DFT-PBEsol predicts that LiBa3Ir2O9 (P63/mmc, No. 194) has a formation energy from the elements of -1.89 eV/atom. band alignment in G0W0 (on r2SCAN's bands) gives the (10-1) Na3BiO4 surface (P2/c, No. 13) (atoms: as cut, against: water) a G0W0 ionization potential of 6.89 eV, an E_vac − E_CBM (G_0W_0) of 3.58 eV, a G₀W₀ band-edge margin for HER at pH 7 of 0.44 eV, a G0W0 driving force for oxygen evolution at pH 7 of 1.63 eV and a limiting overpotential available for photocatalytic splitting of neutral water from G_0W_0 band edges of 0.44 eV.